r²SCAN+rVV10 gives Si(nPr)Cl3 adsorbed on hydroxylated anatase TiO2(001), with 4.7 terminal OH per nm² (molecular adsorption, coverage 0.78 nm⁻²) (remark: the real surface's reconstruction is left out) a minimum Cl-Ti distance between adsorbate Cl and surface Ti of 2.50 Å, a minimum Si-O distance between adsorbate Si and surface O of 1.67 Å, a shortest H···Cl hydrogen-bond distance (surface O-H donor) of 2.24 Å, a largest change in Si–Cl bond distance upon adsorption of 0.324 Å and a largest change in Si–C bond distance upon adsorption of 0.024 Å.
RPBE gives Cl2 on clean C54-TiSi2(001) (coverage 0.64 per nm², reacted: split into 2 × Cl (on Ti), 1 Cl-Cl bond opened) (remark: the thin slab distorts; the surface is metastable, as it has a lower form) a minimum Cl-Ti distance between adsorbate Cl and surface Ti of 2.29 Å.
r²SCAN+rVV10 gives TaCl5 on clean TiN(100) (molecular adsorption, coverage 0.86 nm⁻²) a minimum Cl-Ti distance between adsorbate Cl and surface Ti of 2.46 Å, a minimum Ta-N distance between adsorbate Ta and surface N of 2.14 Å and a largest change in Ta–Cl bond distance upon adsorption of 0.163 Å.
rev-vdW-DF2 gives HCl on clean TiC(100) (coverage 0.82 per nm², reacted: split into Cl (on Ti) and H (on C), 1 Cl-H bond opened) a minimum Cl-Ti distance between adsorbate Cl and surface Ti of 2.54 Å.